Calculated properties

- La₃CePt₁₆In₄ (space group P4̄3m): DFT-r2SCAN formation energy from the elements -0.9 eV per atom
- BaCaSr2Zn2Bi4 (space group Cm): DFT-HSE06 formation energy from the elements -0.8 eV per atom
- BaPtPdAl2 (space group Cmme), (110) surface, 8.9 Å film: DFT-HSE06 vacuum work function 3.2 eV
- VTaC2 (space group C2/m): vdW-DF (remark: doubtful: it includes the strain energy of another functional's geometry) formation energy from the elements -0.6 eV per atom